single H atom on the (110) facet of RhAl terminated by both Al and Rh, precovered with 11.9 H per square nanometre, slab area 1.01 × 10⁻¹⁴ cm² per cell
functional: rev-vdW-DF2
shortest bond from adsorbate H to surface Rh: 1.63 Å